Computed values

Cr23C6 in Fm-3m, Fe_{Cr} (12-fold site), 1 in 23 by DFT-PBEsol -> electronic density of states near the Fermi level (within about 0.4 eV) 0.829 states/eV per atom